[RPBE] Re at the Σ17 (530)[001] symmetric tilt grain boundary in bcc Mo, one solute atom per 0.87 nm² (remark: the same calculation in r2SCAN missed its lab check): ΔE_seg for the most stable segregation site, bulk Mo substitutional reference (negative = attractive) = -0.31 eV